Task: estimate the ωB97M-V/SMD//B3LYP-D4 result for the HF-assisted Si-O hydrolysis step in aqueous etching of SiO₂ (modeled by the Si(OSiH₃)(OH)₂-OSiH₃ cluster) (3 further explicit waters, etchant at 1 mol/L, associative path) (remark: this method missed its lab check).
Answer: relative Gibbs energy of the pre-reactive complex (25 °C, separated reactants as zero) 21.7 kJ mol⁻¹, G(TS1) − G(separated reactants) for Si–O formation at 25 °C 62.8 kJ mol⁻¹, ΔG of the first intermediate (adduct) vs. separated reactants at 25 °C 61.2 kJ mol⁻¹, free energy of the second transition state (3 hydrogen transfers) with respect to the isolated reactants at 25 °C 89.9 kJ mol⁻¹, Gibbs free energy change from the separated reactants to the second intermediate, an adduct, at 25 °C 87.3 kJ mol⁻¹ and relative free energy ΔG of the adduct INT3 at 25 °C with the separated reactants as reference 87.8 kJ mol⁻¹

Q: What does ωB97M-V/C-PCM//B3LYP-D4 give for Ge–H bond scission by OH⁻(aq) in the SiGe model cluster GeH(SiH₃)F–H (3 further explicit waters, etchant at 1 mol/L, associative path) (remark: this method missed its lab check)?
A: The relative Gibbs energy of the pre-reactive complex (25 °C, separated reactants as zero) is 39.9 kJ mol⁻¹, the ΔG of the first intermediate (adduct) vs. separated reactants at 25 °C is -16.4 kJ mol⁻¹, the free energy of intermediate 2, with the bond cleaved and a new group on the centre, relative to the isolated reactants at 25 °C is 87.8 kJ mol⁻¹ and the free energy of the product complex with respect to the isolated reactants at 25 °C is -36.2 kJ mol⁻¹.

Q: What does r2SCAN-D4/SMD//B3LYP-D4 give for the aqueous cleavage of the Si-C bond of Si(OH)3-CH2SiH3 (a cluster model of SiC or SiCO) by water (helped by NH3) (3 further explicit waters, etchant at 1 mol/L, associative path) (remark: this method missed its lab check)?
A: The relative Gibbs energy of the pre-reactive complex (25 °C, separated reactants as zero) is 4.0 kJ mol⁻¹, the G(TS1) − G(separated reactants) for Si–O bond formation with H transfer at 25 °C is 56.4 kJ mol⁻¹, the Gibbs free energy of the intermediate (adduct) relative to the separated reactants at 25 °C is 52.9 kJ mol⁻¹, the G(TS2) − ΣG(isolated reactants) for Si–C bond breaking with H transfer at 25 °C is 126.2 kJ mol⁻¹ and the free energy of the product complex with respect to the isolated reactants at 25 °C is -77.2 kJ mol⁻¹.

Q: What does LC-ωPBE-D3(BJ)/SMD//B3LYP-D4 give for the aqueous cleavage of the Si-O bond of Si(OSiH3)2(OH)-OSiH3 (a cluster model of SiO2) by two HF (3 further explicit waters, etchant at 1 mol/L, its parts already together, associative path) (remark: this method missed its lab check)?
A: The relative Gibbs energy of the pre-reactive complex (25 °C, separated reactants as zero) is 30.1 kJ mol⁻¹, the G(TS1) − G(separated reactants) for Si–F formation at 25 °C is 69.4 kJ mol⁻¹, the ΔG of the first intermediate (adduct) vs. separated reactants at 25 °C is 54.8 kJ mol⁻¹, the Gibbs free energy change from the separated reactants to the second intermediate, an adduct, at 25 °C is 50.6 kJ mol⁻¹ and the free energy of the product complex with respect to the isolated reactants at 25 °C is 28.4 kJ mol⁻¹.

Q: What does ωB97M-V/SMD//B3LYP-D4 give for the aqueous cleavage of the Si-O bond of SiH(SiH3)2-OH (a cluster model of silicon) by HF2⁻ (3 further explicit waters, etchant at 1 mol/L, associative path) (remark: this method missed its lab check)?
A: The relative Gibbs energy of the pre-reactive complex (25 °C, separated reactants as zero) is 22.1 kJ mol⁻¹, the first transition-state Gibbs energy referenced to infinitely separated reactants (silicon–fluorine bond formation and 2 hydrogen transfers, 25 °C) is 51.3 kJ mol⁻¹, the Gibbs free energy of the intermediate (adduct) relative to the separated reactants at 25 °C is 33.8 kJ mol⁻¹, the relative Gibbs energy of TS2 at 25 °C (Si-O cleavage and 2 H transfers, separated reactants set to zero) is 47.3 kJ mol⁻¹ and the free energy of the product complex with respect to the isolated reactants at 25 °C is -3.5 kJ mol⁻¹.

Task: estimate the r2SCAN-D4/SMD//B3LYP-D4 result for aqueous-phase Si-N cleavage by HF + HCl in Si(NHSiH₃)₂F-NHSiH₃ (SiN cluster model) (3 further explicit waters, etchant at 1 mol/L, its parts already together, associative path) (remark: this method missed its lab check).
Answer: relative Gibbs energy of the pre-reactive complex (25 °C, separated reactants as zero) 19.8 kJ mol⁻¹, G(TS1) − G(separated reactants) for Si–F formation at 25 °C 27.8 kJ mol⁻¹, ΔG of the first intermediate (adduct) vs. separated reactants at 25 °C -16.7 kJ mol⁻¹, Gibbs energy ΔG of transition state 2 (transfer of hydrogen) relative to the infinitely separated reactants at 25 °C -16.3 kJ mol⁻¹, Gibbs free energy change from the separated reactants to the second intermediate, an adduct, at 25 °C -23.4 kJ mol⁻¹ and relative Gibbs energy of the third transition state (Si-O bond formation, 25 °C, separated reactants = 0) -8.1 kJ mol⁻¹

Q: What does PBE0-D3(BJ)/SMD//B3LYP-D4 give for borosilicate glass Si-O scission by H₃PO₄ (aqueous, cluster model SiF₃-OB(OH)₂) (3 further explicit waters, etchant at 1 mol/L, associative path) (remark: this method missed its lab check)?
A: The relative Gibbs energy of the pre-reactive complex (25 °C, separated reactants as zero) is 27.7 kJ mol⁻¹, the ΔG of the first intermediate (adduct) vs. separated reactants at 25 °C is 8.1 kJ mol⁻¹, the free energy of the second transition state (Si–O bond formation and hydrogen transfer) with respect to the isolated reactants at 25 °C is 28.3 kJ mol⁻¹, the Gibbs free energy change from the separated reactants to the second intermediate, an adduct, at 25 °C is 12.1 kJ mol⁻¹, the relative free energy ΔG of the adduct INT3 at 25 °C with the separated reactants as reference is 19.4 kJ mol⁻¹ and the Gibbs free energy of the fourth intermediate (adduct) relative to the separated reactants at 25 °C is 30.4 kJ mol⁻¹.

Q: What does DLPNO-CCSD(T)/CBS//B3LYP-D4 plus ωB97M-V/SMD solvation give for the aqueous oxidation of the Si-H bond of Si(OSiH3)(SiH3)(OH)-H (a cluster model of silicon with oxygen) by HO2⁻ (3 further explicit waters, etchant at 1 mol/L, multistep oxidation) (remark: this method missed its lab check)?
A: The relative Gibbs energy of the pre-reactive complex (25 °C, separated reactants as zero) is -16.5 kJ mol⁻¹, the G(TS1) − G(separated reactants) for Si–O formation at 25 °C is 25.6 kJ mol⁻¹, the Gibbs free energy of the intermediate (adduct) relative to the separated reactants at 25 °C is -6.4 kJ mol⁻¹, the G_rel of TS2 (H–O formation, Si–H and O–O scission, 25 °C, zero at isolated reactants) is 26.8 kJ mol⁻¹ and the free energy of the product complex with respect to the isolated reactants at 25 °C is -471.6 kJ mol⁻¹.

Task: estimate the ωB97M-V/C-PCM//B3LYP-D4 result for Ge-S bond oxidation in an aqueous medium with Br₂ as the oxidizing agent (GeS₂ represented by a GeH₂(OH)-SGeH₃ cluster) (3 further explicit waters, etchant at 1 mol/L, multistep oxidation) (remark: this method missed its lab check).
Answer: relative Gibbs energy of the pre-reactive complex (25 °C, separated reactants as zero) 41.1 kJ mol⁻¹, free energy at 25 °C of the 1st intermediate, before bond scission, taking the separated reactants as zero 33.3 kJ mol⁻¹, free energy of intermediate 2, with the bond cleaved and a new group on the centre, relative to the isolated reactants at 25 °C -21.3 kJ mol⁻¹, INT3 free energy at 25 °C referenced to infinitely separated reactants (after bond scission, with a new group on the reaction center) -14.7 kJ mol⁻¹ and free energy of the product complex with respect to the isolated reactants at 25 °C -27.6 kJ mol⁻¹

Q: What does ωB97M-V/SMD//B3LYP-D4 give for the reaction of the F⁻ anion with Ge(GeH₃)₂(OH)–SiH₃ (model compound for SiGe) that cleaves the Ge–Si linkage in water (3 further explicit waters, etchant at 1 mol/L, direct path with no adduct) (remark: this method missed its lab check)?
A: The relative Gibbs energy of the pre-reactive complex (25 °C, separated reactants as zero) is 27.0 kJ mol⁻¹, the Gibbs free energy change from the separated reactants to the bond-cleaved intermediate bearing a new group on the central atom at 25 °C is 132.2 kJ mol⁻¹, the Gibbs energy ΔG of transition state 2 (transfer of hydrogen) relative to the infinitely separated reactants at 25 °C is 141.0 kJ mol⁻¹ and the free energy of the product complex with respect to the isolated reactants at 25 °C is 39.4 kJ mol⁻¹.

Q: What does ωB97M-V/SMD//B3LYP-D4 give for Si-Si scission by F⁻(aq) (Si model cluster: Si(OH)₃-SiH₃) (4 further explicit waters, etchant at 1 mol/L, associative path) (remark: this method missed its lab check)?
A: The relative Gibbs energy of the pre-reactive complex (25 °C, separated reactants as zero) is 9.3 kJ mol⁻¹, the G(TS1) − G(separated reactants) for Si–F formation at 25 °C is 38.5 kJ mol⁻¹, the ΔG of the first intermediate (adduct) vs. separated reactants at 25 °C is 21.2 kJ mol⁻¹, the ΔG(TS2, Si–Si cleavage) vs. separated reactants at 25 °C is 41.1 kJ mol⁻¹, the free energy of intermediate 2, with the bond cleaved and a new group on the centre, relative to the isolated reactants at 25 °C is 14.6 kJ mol⁻¹ and the TS3 free energy referenced to the free reactants (H transfer, 25 °C) is 16.1 kJ mol⁻¹.

Task: estimate the r2SCAN-D4/SMD//B3LYP-D4 result for Si-Si bond cleavage in SiH(SiH₃)₂-SiH₃ (a cluster model of silicon) by HF in aqueous solution (3 further explicit waters, etchant at 1 mol/L, direct path with no adduct) (remark: this method missed its lab check).
Answer: relative Gibbs energy of the pre-reactive complex (25 °C, separated reactants as zero) 31.5 kJ mol⁻¹, Gibbs energy at 25 °C of the activated complex (forming Si···F, breaking Si···Si, transfer of 3 H) minus that of the isolated reactants 120.8 kJ mol⁻¹ and free energy of the product complex with respect to the isolated reactants at 25 °C -19.2 kJ mol⁻¹

Task: estimate the ωB97M-V/SMD//B3LYP-D4 result for the aqueous Si(NH₂)₃-NHSi(CH₃)₃ + HF₂⁻ reaction (Si–N cleavage, SiCN cluster model) (3 further explicit waters, etchant at 1 mol/L, associative path) (remark: this method missed its lab check).
Answer: relative Gibbs energy of the pre-reactive complex (25 °C, separated reactants as zero) 15.4 kJ mol⁻¹, G(TS1) − G(separated reactants) for Si–F formation at 25 °C 30.9 kJ mol⁻¹, ΔG of the first intermediate (adduct) vs. separated reactants at 25 °C -24.4 kJ mol⁻¹, Gibbs free energy change from the separated reactants to the second intermediate, an adduct, at 25 °C 22.3 kJ mol⁻¹, TS3 free energy referenced to the free reactants (H transfer, 25 °C) 25.5 kJ mol⁻¹ and relative free energy ΔG of the adduct INT3 at 25 °C with the separated reactants as reference 0.7 kJ mol⁻¹

Task: estimate the ωB97M-V/SMD//B3LYP-D4 result for H₂SO₄-induced Si–O bond scission in Si(CH₃)(OH)₂–OSiH₃ (low-k OSG cluster model) in water (3 further explicit waters, etchant at 1 mol/L, its parts already together, associative path) (remark: this method missed its lab check).
Answer: relative Gibbs energy of the pre-reactive complex (25 °C, separated reactants as zero) 11.4 kJ mol⁻¹, G(TS1) − G(separated reactants) for Si–O bond formation with H transfer at 25 °C 60.4 kJ mol⁻¹, Gibbs free energy of the intermediate (adduct) relative to the separated reactants at 25 °C 56.1 kJ mol⁻¹, free energy of the second transition state (Si–O bond breaking and hydrogen transfer) with respect to the isolated reactants at 25 °C 81.3 kJ mol⁻¹ and free energy of the product complex with respect to the isolated reactants at 25 °C 33.7 kJ mol⁻¹

Task: estimate the PBE0-D3(BJ)/SMD//B3LYP-D4 result for the aqueous reaction of water with the InN model cluster In(OH)F(H₂O)-NHIn(OH)₂(H₂O) that breaks the In–N bond (3 further explicit waters, in pure water, hydrolysis) (remark: this method missed its lab check; includes the metal's uptake of water; the metal may hold too few waters; forms with a further bridge, which can be much lower, were left out).
Answer: relative Gibbs energy of the pre-reactive complex (25 °C, separated reactants as zero) -26.9 kJ mol⁻¹, Gibbs energy of activation Δ‡G from separated reactants (indium–nitrogen bond cleavage, T = 25 °C) 36.3 kJ mol⁻¹ and free energy of the product complex with respect to the isolated reactants at 25 °C -41.9 kJ mol⁻¹

Q: What does r2SCAN-D4/SMD//B3LYP-D4 give for the aqueous cleavage of the Si-O bond of Si(OH)3-OSi(OH)3 (a cluster model of SiO2) by water (helped by acetic acid) (3 further explicit waters, etchant at 1 mol/L, associative path) (remark: this method missed its lab check)?
A: The relative Gibbs energy of the pre-reactive complex (25 °C, separated reactants as zero) is -5.3 kJ mol⁻¹, the first transition-state Gibbs energy referenced to infinitely separated reactants (silicon–oxygen bond formation and 2 hydrogen transfers, 25 °C) is 58.2 kJ mol⁻¹, the ΔG of the first intermediate (adduct) vs. separated reactants at 25 °C is 55.5 kJ mol⁻¹, the free energy of the second transition state (2 hydrogen transfers) with respect to the isolated reactants at 25 °C is 67.3 kJ mol⁻¹, the Gibbs free energy change from the separated reactants to the second intermediate, an adduct, at 25 °C is 62.6 kJ mol⁻¹ and the free energy of the product complex with respect to the isolated reactants at 25 °C is 15.2 kJ mol⁻¹.